| crystal | space group | method | average volume per atom [Å³/atom] |
|---|---|---|---|
| CsMoF7 | Pa-3, #205 | r²SCAN | 16.6 |
| La6AuSi2 | Immm, #71 | r²SCAN | 30.2 |
| Y6Fe2Bi | Immm, #71 | r²SCAN | 27.1 |
| Li3Y3PaS8 | R-3m, #166 | r²SCAN | 22.3 |
| HfTi3Ga4 | Pmma, #51 | r²SCAN | 16.2 |
| Ba2TaMoN5 | Cmc21 | r²SCAN | 16.7 |
| V4WRu3 | Pmmm | r²SCAN | 13.6 |
| Cs3Na2ScF9 | P-3m1, #164 | r²SCAN | 17.4 |